Relaxed structures from a DFT study of a Ga vacancy near the interface of SiO2 on GaN(1-100)

They can include metastable forms and reference structures, such as a clean host or a free molecule. Learned potentials proposed many of the starting structures, and made any amorphous part.

A periodic cell (Ga79H4N80O70Si35, charge +2, net moment 1 μB), relaxed in r2SCAN:
268
Lattice="12.7344 0 0 0 10.3688 0 -0.7418 0.9081 25.2844" pbc="T T T"
N 10.862 4.683 0.428
Ga 10.875 2.712 0.589
Ga 10.911 7.922 0.649
Ga 1.374 8.026 0.604
N 1.448 10.013 0.618
Ga 1.379 2.774 0.697
N 7.666 4.599 0.738
N 1.373 4.728 0.696
N 4.532 4.828 0.674
Ga 7.713 8.005 0.702
N 10.834 9.872 0.654
Ga 4.564 2.871 0.824
Ga 4.529 8.05 0.822
N 4.601 10.001 0.854
N 7.671 9.972 0.927
Ga 7.699 2.687 0.963
Ga 12.501 0.211 1.49
Ga 9.303 5.35 1.54
Ga 12.444 5.407 1.452
N 12.483 2.16 1.576
Ga 2.929 5.47 1.624
N 9.321 7.297 1.635
N 12.532 7.354 1.599
Ga 9.328 0.197 1.723
Ga 2.963 0.267 1.701
N 9.378 2.14 1.735
N 2.955 2.219 1.717
Ga 6.123 5.415 1.691
N 2.896 7.407 1.708
N 6.136 7.357 1.717
Ga 6.125 0.263 1.853
N 6.078 2.204 1.874
N 12.448 4.75 3.343
Ga 12.463 2.786 3.399
N 9.291 4.762 3.429
Ga 12.507 7.976 3.421
N 12.519 9.938 3.392
Ga 2.932 2.828 3.525
Ga 9.339 2.808 3.519
N 2.909 4.787 3.518
Ga 2.921 8.02 3.515
Ga 6.152 8.007 3.531
Ga 9.334 7.959 3.46
N 9.332 9.914 3.536
N 2.952 9.976 3.529
Ga 6.116 2.853 3.64
N 6.063 4.809 3.596
N 6.124 9.954 3.641
Ga 10.894 5.395 4.331
Ga 1.332 0.218 4.385
Ga 10.946 0.196 4.38
N 1.313 2.183 4.392
N 10.927 2.151 4.413
Ga 1.255 5.353 4.371
Ga 7.731 5.427 4.406
N 1.35 7.306 4.439
N 10.942 7.343 4.394
N 7.748 7.368 4.44
Ga 4.521 0.248 4.486
Ga 7.76 0.229 4.458
N 4.502 2.235 4.527
N 7.746 2.187 4.466
Ga 4.445 5.488 4.455
N 4.522 7.402 4.456
Ga 10.904 2.8 6.226
Ga 1.268 2.918 6.181
N 10.906 4.756 6.185
Ga 1.355 7.92 6.239
Ga 10.967 7.979 6.226
N 1.392 9.877 6.235
N 10.959 9.934 6.232
Ga 7.747 2.828 6.278
Ga 4.48 2.868 6.335
N 7.729 4.787 6.253
Ga 4.618 7.99 6.278
Ga 7.795 8.03 6.261
N 4.529 9.937 6.31
N 7.755 9.976 6.291
N 4.351 4.982 6.534
Ga -0.176 5.33 7.045
N 2.864 2.223 7.112
N 12.496 2.166 7.144
N 6.115 2.235 7.173
N 9.332 2.185 7.193
Ga 9.361 5.418 7.162
Ga 6.231 5.481 7.241
N -0.164 7.299 7.203
N 6.196 7.404 7.206
N 9.386 7.367 7.168
Ga -0.199 10.574 7.154
Ga 2.928 10.607 7.159
Ga 6.148 10.623 7.174
Ga 9.371 10.598 7.168
N 3.127 7.014 7.295
N 3.349 5.589 7.395
N 3.122 4.983 8.681
Ga 2.979 2.857 8.904
N -0.159 4.773 8.917
Ga -0.209 2.815 8.969
Ga 6.195 2.849 9.015
Ga 9.363 2.832 9.029
N 6.239 4.803 9.029
N 9.392 4.782 8.996
Ga 9.407 8.021 8.999
Ga 6.201 8.065 9.042
N 2.982 9.934 8.97
N -0.177 9.959 8.986
N 6.169 10.004 8.998
N 9.377 9.973 8.998
Ga -0.154 8.012 9.052
Ga 3.013 7.995 9.13
N 1.416 2.204 9.825
N 4.555 2.224 9.839
Ga 1.383 5.504 9.824
N 10.96 2.197 9.936
Ga 10.976 5.412 9.927
Ga 4.686 5.5 9.909
N 7.806 7.37 9.878
N 10.995 7.363 9.947
Ga 1.408 10.576 9.932
Ga 4.567 10.609 9.915
Ga 7.773 10.638 9.898
Ga 10.97 10.606 9.919
N 7.762 2.222 9.965
Ga 7.842 5.42 9.977
N 4.617 7.421 10.015
N 1.433 7.412 10.069
Ga 1.408 2.874 11.621
N 1.432 4.84 11.614
Ga 4.569 2.849 11.668
N 4.583 4.808 11.657
Ga 7.813 8.047 11.672
N 4.557 9.985 11.73
N 7.752 9.99 11.688
N 10.979 9.954 11.727
Ga 7.742 2.843 11.839
Ga 10.971 2.852 11.779
N 7.826 4.784 11.816
N 10.952 4.8 11.772
Ga 10.995 8.005 11.783
N 1.419 9.944 11.75
Ga 4.613 8.057 11.9
Ga 1.448 8.031 12.053
N 2.969 2.234 12.511
N -0.129 2.151 12.591
N 9.371 2.155 12.649
Ga 3.012 5.437 12.635
N 6.284 7.343 12.623
Ga 9.361 10.59 12.613
N 6.106 2.155 12.718
Ga -0.163 5.377 12.705
Ga 6.185 5.393 12.669
N 9.361 7.424 12.657
Ga -0.174 10.552 12.699
Ga 2.985 10.631 12.735
Ga 6.167 10.563 12.684
Ga 9.393 5.446 12.827
N -0.2 7.32 12.901
N 3.128 7.379 13.111
H 9.41 2.432 13.634
O 2.871 4.465 14.119
Si 0.057 2.768 14.234
Si 2.901 2.878 14.158
O -0.134 4.355 14.2
O 5.981 4.422 14.177
O 6.113 9.542 14.193
O 9.196 9.777 14.201
H 2.909 10.273 14.204
Si 5.765 2.847 14.338
Si 6.404 7.972 14.282
Si 9.256 8.182 14.274
O -0.176 9.606 14.26
Si 12.194 8.069 14.53
O 9.505 5.019 14.584
O 1.523 2.298 14.771
O 4.277 2.372 14.813
Si 3.658 7.477 14.929
O 7.864 7.601 14.899
O 10.647 7.749 14.942
O 11.655 1.944 15.027
O 5.238 7.077 14.952
O 6.675 2.145 15.428
O 3.704 8.919 15.697
O 0.206 7.372 15.764
O 2.882 6.429 15.868
Si 9.379 4.7 16.165
O 7.915 4.117 16.483
Si 11.384 2.281 16.592
O 10.41 3.539 16.604
Si 7.289 2.685 16.826
O 8.269 1.458 17.111
O 0.059 2.691 17.247
O 9.613 5.877 17.24
Si 3.902 9.176 17.312
O 10.789 1.014 17.389
Si 0.112 7.58 17.393
Si 2.804 6.412 17.509
O 0.402 9.162 17.576
O 2.791 10.299 17.666
O 1.259 6.582 17.952
O 3.642 7.715 17.982
O 5.293 9.646 18.013
O 6.33 2.936 18.082
Si 9.373 1.057 18.182
O 3.441 5.098 18.189
O 11.487 7.276 18.186
Si 1.433 9.988 18.496
Si 10.119 6.533 18.625
Si 0.436 2.501 18.81
O 9.038 10.007 18.794
O 0.806 0.962 19.088
O 1.645 3.468 19.118
O 8.937 7.501 19.137
O 9.412 2.221 19.309
O 4.156 2.786 19.362
Si 3.113 4.006 19.354
Si 5.741 2.549 19.529
Si 5.631 9.844 19.618
O 11.936 2.94 19.735
O 1.824 8.995 19.685
Si 8.552 8.891 19.838
O 6.048 1.013 19.874
O 10.425 5.591 19.934
O 6.939 8.971 20.052
Si 10.59 2.385 20.413
O 4.308 9.536 20.529
O 6.364 3.429 20.75
O 3.15 4.633 20.837
Si 2.906 8.757 20.84
O 3.272 7.204 20.916
O 10.897 0.907 20.962
O 8.148 5.33 21.173
O 9.417 9.088 21.213
Si 9.748 5.066 21.318
O 5.467 5.842 21.262
O 10.075 3.484 21.477
Si 3.863 5.872 21.542
Si 6.672 4.792 21.553
O 12.049 8.968 21.783
Si 10.707 9.9 21.786
O 2.058 9.135 22.159
O 10.316 5.746 22.718
Si 0.574 9.266 22.792
O 3.455 5.784 23.129
O 0.296 10.851 23.134
O 6.679 4.673 23.187
O 10.509 10.402 23.312
O 8.189 11.028 23.848
O 2.614 0.871 23.866
O 5.406 11.056 23.911
O 8.238 6.603 23.998
Si 9.848 6.45 24.101
O 5.593 6.813 24.184
O 0.536 8.403 24.164
Si 9.729 1.017 24.28
Si 1.079 1.271 24.267
Si 6.862 5.842 24.273
O 10.073 2.582 24.369
O 0.777 2.835 24.387
Si 3.999 6.613 24.387
O 10.431 7.901 24.385
Si 4.012 1.291 24.516
H 7.005 8.721 24.48
Si 6.838 1.159 24.559
O 4.055 2.886 24.576
O 3.43 8.09 24.555
O 6.92 2.732 24.689
H 0.683 5.975 25.014

A periodic cell (Ga79H4N80O70Si35, charge +2, net moment 1 μB), relaxed in r2SCAN:
268
Lattice="12.7344 0 0 0 10.3688 0 -0.7418 0.9081 25.2844" pbc="T T T"
N 10.869 4.696 0.414
Ga 10.884 2.725 0.58
N 1.359 4.736 0.631
N 4.557 4.836 0.62
Ga 10.916 7.936 0.635
Ga 1.366 8.045 0.592
N 10.834 9.886 0.639
N 1.448 10.028 0.596
Ga 1.378 2.779 0.664
N 7.707 4.6 0.692
Ga 7.731 8.02 0.683
Ga 4.576 2.877 0.79
Ga 4.537 8.064 0.793
N 4.609 10.012 0.826
Ga 7.718 2.69 0.943
N 7.684 9.983 0.902
Ga 12.447 5.424 1.438
Ga 12.499 0.231 1.478
Ga 9.326 5.361 1.537
Ga 2.922 5.487 1.501
N 12.491 2.18 1.563
Ga 6.181 5.431 1.587
N 9.326 7.308 1.626
N 12.53 7.371 1.584
Ga 9.335 0.207 1.714
Ga 2.969 0.278 1.674
N 2.964 2.23 1.676
N 9.388 2.152 1.73
N 2.905 7.419 1.673
N 6.145 7.367 1.693
Ga 6.135 0.269 1.824
N 6.09 2.209 1.842
N 12.47 4.778 3.322
Ga 12.483 2.814 3.394
N 2.925 4.793 3.397
N 9.313 4.773 3.428
Ga 12.503 8.004 3.413
N 12.502 9.963 3.363
Ga 2.934 2.829 3.489
Ga 9.355 2.819 3.518
N 6.135 4.797 3.499
Ga 2.893 8.047 3.49
Ga 6.171 8.027 3.516
Ga 9.341 7.971 3.456
N 9.333 9.927 3.526
N 2.954 9.99 3.498
Ga 6.134 2.839 3.613
N 6.135 9.963 3.611
Ga 4.507 5.57 4.026
Ga 1.31 5.445 4.289
Ga 10.923 5.414 4.338
Ga 1.32 0.226 4.361
Ga 10.946 0.219 4.375
N 1.33 2.184 4.358
N 10.943 2.178 4.414
Ga 7.754 5.436 4.403
N 1.332 7.372 4.403
N 4.525 7.392 4.424
N 7.749 7.372 4.431
N 10.938 7.361 4.392
Ga 4.525 0.23 4.463
Ga 7.764 0.229 4.456
N 4.513 2.235 4.484
N 7.755 2.191 4.46
N 1.15 4.69 6.064
Ga 1.33 2.762 6.202
Ga 10.921 2.824 6.235
N 7.713 4.781 6.25
N 10.91 4.781 6.203
Ga 10.938 8.008 6.227
N 1.316 9.932 6.19
N 10.929 9.959 6.225
Ga 4.48 2.656 6.331
Ga 7.75 2.821 6.28
Ga 1.377 7.957 6.263
Ga 4.497 7.954 6.31
Ga 7.755 8.015 6.263
N 4.556 9.938 6.271
N 7.753 9.962 6.285
N 2.871 2.036 7.114
N 6.15 2.191 7.197
N 9.339 2.196 7.197
N 12.49 2.177 7.167
Ga 9.351 5.424 7.168
Ga 12.492 5.449 7.153
N 2.925 7.446 7.218
N 6.146 7.37 7.195
N 9.353 7.37 7.171
N 12.507 7.376 7.215
Ga 2.907 10.454 7.151
Ga 6.148 10.579 7.175
Ga 9.358 10.605 7.168
Ga 12.51 10.587 7.151
N 4.402 4.496 7.26
Ga 6.264 5.466 7.319
N 3.775 4.513 8.332
Ga 2.979 2.651 8.898
Ga -0.219 2.813 8.984
Ga 6.229 2.823 9.04
Ga 9.365 2.825 9.039
N -0.201 4.782 8.988
N 9.401 4.777 9.009
Ga 2.967 7.985 9.03
Ga 6.175 8.034 9.037
Ga 9.387 8.025 9.002
Ga -0.194 8.053 9.044
N -0.196 9.984 9.002
N 2.965 9.956 9.025
N 6.168 9.969 9.005
N 9.372 9.975 9.002
N 6.35 4.782 9.109
N 1.395 2.204 9.86
N 4.588 2.182 9.861
Ga 4.747 5.495 9.897
N 7.796 7.37 9.894
Ga 4.566 10.568 9.929
Ga 7.766 10.616 9.908
Ga 10.955 10.613 9.938
N 7.782 2.197 9.991
N 10.955 2.204 9.965
Ga 7.885 5.424 10.031
Ga 10.918 5.42 9.986
N 4.569 7.396 9.995
N 10.973 7.369 9.974
Ga 1.392 10.563 9.959
Ga 1.074 5.596 10.089
N 1.399 7.432 10.11
N 4.558 4.799 11.646
Ga 4.563 2.837 11.671
Ga 1.395 2.858 11.656
N 1.384 4.826 11.74
Ga 7.797 8.043 11.685
N 4.548 9.962 11.747
N 7.741 9.982 11.703
N 10.963 9.957 11.75
Ga 10.958 2.85 11.809
N 10.936 4.803 11.83
Ga 10.974 8.011 11.808
N 1.396 9.948 11.785
Ga 7.741 2.83 11.858
N 7.831 4.773 11.861
Ga 4.589 8.033 11.88
Ga 1.436 8.045 12.101
N 2.966 2.227 12.526
N -0.142 2.155 12.627
N 6.262 7.33 12.626
Ga 9.343 10.586 12.634
N 6.098 2.144 12.723
N 9.363 2.149 12.679
Ga 3.016 5.432 12.671
Ga 6.169 5.381 12.672
N 9.343 7.423 12.683
Ga 6.153 10.549 12.695
Ga -0.195 10.556 12.728
Ga 2.981 10.62 12.748
Ga -0.221 5.378 12.837
Ga 9.371 5.446 12.877
N -0.224 7.324 12.944
N 3.112 7.373 13.125
H 9.398 2.423 13.664
O 2.888 4.447 14.148
Si 2.907 2.86 14.179
O 5.954 4.412 14.18
O 6.101 9.53 14.205
O 9.168 9.779 14.224
H 2.905 10.27 14.219
Si 0.052 2.746 14.278
Si 5.763 2.834 14.34
O -0.153 4.332 14.3
Si 6.382 7.959 14.286
Si 9.23 8.185 14.298
O -0.198 9.616 14.293
O 9.535 5.018 14.625
Si 12.166 8.083 14.565
O 1.527 2.281 14.791
O 4.282 2.344 14.83
Si 3.644 7.477 14.936
O 7.84 7.587 14.91
O 5.219 7.063 14.959
O 10.62 7.761 14.976
O 11.65 1.908 15.056
O 6.7 2.143 15.414
O 3.701 8.919 15.703
O 0.183 7.373 15.788
O 2.854 6.436 15.87
Si 9.394 4.687 16.2
O 7.924 4.111 16.501
Si 11.384 2.255 16.619
O 10.413 3.514 16.637
Si 7.299 2.673 16.821
O 8.28 1.447 17.11
O 0.069 2.666 17.252
O 9.634 5.863 17.27
Si 3.904 9.171 17.317
O 10.794 0.992 17.425
Si 0.107 7.591 17.416
Si 2.792 6.411 17.512
O 0.405 9.174 17.58
O 2.799 10.3 17.674
O 1.253 6.588 17.969
O 3.64 7.71 17.982
O 5.298 9.634 18.019
O 6.321 2.91 18.063
Si 9.366 1.04 18.196
O 3.433 5.089 18.174
O 11.484 7.301 18.215
Si 1.439 9.992 18.503
Si 10.13 6.532 18.652
Si 0.439 2.498 18.82
O 9.018 9.989 18.799
O 0.824 0.965 19.11
O 1.637 3.478 19.13
O 8.935 7.483 19.166
O 9.396 2.204 19.325
O 4.149 2.765 19.336
Si 3.116 3.996 19.34
Si 5.735 2.536 19.513
Si 5.632 9.834 19.624
O 11.926 2.934 19.725
O 1.822 8.99 19.684
O 6.048 1.004 19.876
O 10.456 5.584 19.948
Si 8.546 8.878 19.855
O 6.934 8.958 20.069
Si 10.589 2.371 20.414
O 4.307 9.532 20.532
O 6.359 3.43 20.721
O 3.186 4.617 20.822
Si 2.909 8.745 20.831
O 10.909 0.89 20.948
O 3.28 7.192 20.875
O 8.171 5.313 21.159
O 5.494 5.855 21.228
O 9.415 9.087 21.225
Si 9.77 5.052 21.323
O 10.087 3.468 21.484
Si 6.686 4.79 21.523
Si 3.89 5.871 21.506
O 12.05 8.954 21.78
Si 10.713 9.894 21.786
O 2.065 9.106 22.157
O 10.344 5.736 22.717
Si 0.579 9.255 22.782
O 3.482 5.793 23.091
O 0.309 10.844 23.109
O 6.685 4.671 23.155
O 10.525 10.415 23.306
O 2.621 0.879 23.842
O 8.199 11.038 23.82
O 8.257 6.611 23.946
O 5.417 11.064 23.886
Si 9.864 6.459 24.087
Si 1.084 1.275 24.241
Si 6.891 5.845 24.23
O 5.624 6.821 24.155
O 0.542 8.4 24.158
Si 9.736 1.03 24.268
Si 4.027 6.625 24.342
O 10.075 2.597 24.359
O 0.775 2.838 24.353
O 10.437 7.914 24.369
Si 6.85 1.168 24.534
Si 4.021 1.299 24.488
O 4.068 2.894 24.541
O 3.458 8.099 24.523
H 7.024 8.725 24.463
O 6.934 2.741 24.666
H 0.634 5.975 24.945

A periodic cell (Ga79H4N80O70Si35, charge +1, net moment 2 μB), relaxed in r2SCAN:
268
Lattice="12.7344 0 0 0 10.3688 0 -0.7418 0.9081 25.2844" pbc="T T T"
N 10.86 4.696 0.421
Ga 10.872 2.723 0.585
Ga 10.904 7.932 0.646
Ga 1.37 8.035 0.609
N 10.826 9.883 0.644
N 1.443 10.025 0.612
Ga 1.378 2.786 0.7
N 7.661 4.607 0.735
N 1.374 4.739 0.705
N 4.525 4.834 0.677
Ga 7.702 8.008 0.704
Ga 4.561 2.876 0.827
Ga 4.519 8.053 0.829
N 4.596 10.007 0.847
N 7.668 9.977 0.917
Ga 7.697 2.692 0.959
Ga 12.493 0.225 1.489
Ga 9.3 5.358 1.542
Ga 12.445 5.42 1.462
N 12.478 2.174 1.569
N 9.312 7.305 1.627
N 12.522 7.368 1.589
Ga 9.322 0.204 1.72
Ga 2.959 0.272 1.706
N 9.376 2.148 1.727
N 2.952 2.227 1.714
Ga 6.115 5.418 1.704
Ga 2.926 5.478 1.652
N 2.889 7.415 1.71
N 6.127 7.359 1.716
Ga 6.123 0.263 1.85
N 6.08 2.206 1.864
N 12.447 4.77 3.341
Ga 12.461 2.812 3.396
N 9.289 4.766 3.421
Ga 12.504 7.988 3.421
N 12.507 9.955 3.374
Ga 2.933 2.847 3.526
Ga 9.337 2.813 3.516
N 2.904 4.803 3.537
Ga 2.908 8.013 3.533
Ga 6.13 7.994 3.544
Ga 9.322 7.967 3.458
N 9.326 9.921 3.526
N 2.944 9.976 3.523
Ga 6.117 2.855 3.634
N 6.061 4.808 3.594
N 6.121 9.944 3.628
Ga 10.891 5.41 4.326
Ga 1.32 0.248 4.369
Ga 10.941 0.207 4.374
N 1.311 2.209 4.373
N 10.927 2.163 4.405
Ga 1.248 5.377 4.417
Ga 7.728 5.426 4.405
N 1.321 7.335 4.435
N 7.74 7.365 4.432
N 10.927 7.357 4.381
Ga 7.751 0.224 4.456
Ga 4.52 0.256 4.468
N 4.506 2.225 4.497
N 7.746 2.183 4.459
Ga 4.447 5.462 4.51
N 4.511 7.385 4.473
Ga 10.906 2.821 6.219
Ga 1.289 2.897 6.182
N 7.736 4.784 6.247
N 10.907 4.772 6.175
Ga 1.35 8.014 6.242
Ga 10.953 7.989 6.22
N 10.945 9.946 6.221
N 1.343 9.973 6.2
Ga 4.512 2.789 6.327
Ga 7.754 2.827 6.275
Ga 7.764 8.016 6.261
Ga 4.56 8.05 6.289
N 4.553 10.005 6.287
N 7.757 9.963 6.283
N 4.413 4.787 6.543
Ga -0.159 5.365 7.015
N 2.87 2.198 7.105
N 12.491 2.194 7.138
Ga 2.918 10.59 7.149
Ga 12.518 10.605 7.143
N 6.152 2.207 7.182
N 9.341 2.186 7.184
Ga 9.362 5.423 7.154
Ga 6.215 5.457 7.226
N -0.193 7.328 7.176
N 6.154 7.387 7.185
N 9.367 7.37 7.157
N 2.949 7.636 7.22
Ga 6.161 10.617 7.175
Ga 9.365 10.598 7.158
N 3.393 5.316 7.385
N 3.175 4.8 8.689
Ga 2.999 2.791 8.914
N -0.139 4.791 8.894
Ga -0.201 2.835 8.957
Ga 6.207 2.846 9.01
Ga 9.37 2.831 9.02
N 6.254 4.798 9.027
N 9.404 4.782 8.988
Ga -0.149 8.006 9.025
Ga 6.181 8.039 9.022
Ga 9.402 8.02 8.985
N -0.177 9.96 8.974
N 2.983 10.015 9
N 6.174 9.979 8.995
N 9.378 9.972 8.99
Ga 2.992 8.068 9.083
N 1.404 2.202 9.827
Ga 1.437 5.484 9.782
N 4.59 2.2 9.852
N 10.968 2.2 9.924
Ga 10.995 5.417 9.904
Ga 4.672 5.479 9.879
N 7.801 7.365 9.866
N 10.994 7.366 9.933
Ga 1.397 10.593 9.931
Ga 4.583 10.607 9.919
Ga 7.772 10.629 9.887
Ga 10.975 10.606 9.903
N 7.774 2.215 9.962
Ga 7.848 5.416 9.964
N 1.441 7.402 10.05
N 4.583 7.408 9.987
Ga 1.413 2.876 11.61
N 1.44 4.841 11.595
N 4.594 4.804 11.648
Ga 4.58 2.846 11.661
Ga 7.812 8.042 11.654
N 1.416 9.935 11.745
N 4.564 9.969 11.733
N 7.756 9.986 11.682
N 10.981 9.954 11.716
Ga 7.75 2.837 11.829
Ga 10.977 2.849 11.762
N 7.835 4.778 11.809
N 10.961 4.798 11.755
Ga 10.997 8.005 11.762
Ga 4.609 8.038 11.864
Ga 1.449 8.017 12.012
N 2.974 2.228 12.501
N -0.125 2.148 12.585
N 9.38 2.152 12.642
Ga 3.019 5.43 12.616
N 6.284 7.338 12.61
N 9.364 7.421 12.642
Ga 9.365 10.586 12.601
N 6.115 2.148 12.719
Ga -0.152 5.376 12.678
Ga 6.19 5.386 12.651
Ga -0.171 10.546 12.689
Ga 2.986 10.619 12.721
Ga 6.168 10.553 12.678
Ga 9.402 5.442 12.807
N -0.198 7.319 12.886
N 3.131 7.371 13.1
H 9.422 2.43 13.625
Si 2.904 2.875 14.143
O 2.875 4.462 14.105
Si 0.062 2.772 14.218
O -0.128 4.359 14.183
O 5.992 4.419 14.171
O 6.126 9.538 14.194
O 9.205 9.771 14.192
H 2.903 10.281 14.195
Si 5.769 2.846 14.329
Si 6.407 7.966 14.264
Si 9.259 8.175 14.256
O -0.19 9.606 14.256
Si 12.193 8.063 14.509
O 9.514 5.018 14.573
O 1.525 2.303 14.766
O 4.278 2.374 14.808
O 5.241 7.076 14.945
Si 3.66 7.471 14.903
O 7.868 7.593 14.883
O 10.648 7.737 14.93
O 11.66 1.956 15.024
O 6.665 2.148 15.436
O 0.207 7.372 15.75
O 3.701 8.911 15.684
O 2.888 6.426 15.855
Si 9.385 4.707 16.152
O 7.922 4.122 16.473
Si 11.391 2.294 16.585
O 10.42 3.553 16.607
Si 7.29 2.695 16.821
O 8.272 1.469 17.109
O 0.066 2.697 17.247
O 9.607 5.883 17.232
Si 3.902 9.169 17.295
O 10.794 1.027 17.385
Si 0.114 7.577 17.375
Si 2.807 6.41 17.492
O 0.402 9.158 17.569
O 2.792 10.294 17.656
O 1.262 6.58 17.937
O 3.644 7.712 17.973
O 5.292 9.644 18.001
O 6.343 2.954 18.086
Si 9.378 1.071 18.176
O 3.44 5.097 18.18
O 11.492 7.272 18.175
Si 1.435 9.982 18.487
Si 10.12 6.538 18.615
Si 0.441 2.498 18.807
O 9.041 10.023 18.792
O 0.807 0.957 19.08
O 1.655 3.457 19.12
O 8.943 7.514 19.127
O 9.418 2.237 19.302
O 4.166 2.799 19.367
Si 3.116 4.014 19.353
Si 5.751 2.557 19.529
Si 5.631 9.847 19.604
O 11.945 2.942 19.736
O 1.828 8.99 19.676
Si 8.555 8.902 19.831
O 6.052 1.016 19.858
O 10.421 5.6 19.928
O 6.941 8.977 20.039
Si 10.594 2.395 20.41
O 4.308 9.545 20.517
O 6.372 3.425 20.757
O 3.14 4.648 20.831
Si 2.907 8.766 20.837
O 3.282 7.217 20.925
O 10.893 0.913 20.951
O 8.146 5.335 21.166
O 9.418 9.097 21.207
Si 9.746 5.077 21.316
O 5.463 5.836 21.26
O 10.08 3.495 21.471
Si 3.861 5.878 21.55
Si 6.673 4.793 21.558
O 12.05 8.982 21.779
Si 10.706 9.911 21.784
O 2.056 9.155 22.149
O 10.312 5.76 22.712
Si 0.573 9.285 22.792
O 3.447 5.787 23.132
O 0.294 10.87 23.126
O 6.681 4.677 23.187
O 10.505 10.42 23.303
O 8.183 11.036 23.835
O 2.609 0.885 23.86
O 5.4 11.067 23.901
O 8.231 6.607 23.987
Si 9.842 6.462 24.101
O 5.584 6.811 24.17
O 0.536 8.423 24.16
Si 9.721 1.029 24.278
Si 1.076 1.285 24.268
Si 6.857 5.849 24.276
O 10.062 2.595 24.36
O 0.774 2.85 24.383
Si 3.992 6.616 24.395
O 10.417 7.918 24.371
Si 4.007 1.299 24.516
H 6.984 8.725 24.48
Si 6.833 1.164 24.554
O 4.051 2.895 24.572
O 3.429 8.095 24.553
O 6.919 2.737 24.681
H 0.692 5.991 25.025
